Mn2Co3GaS8 (R-3m) was studied in HISS (remark: not the ground state; doubtful), where its calculated band gap equals 1.61 eV. Within PET-OMAD-S (machine-learned potential), CrAgLiO$_{4}$ (I-4, tetragonal) (uniaxially strained by +1.2% along [001]) is found to have a volume of 14.3 Å³/atom.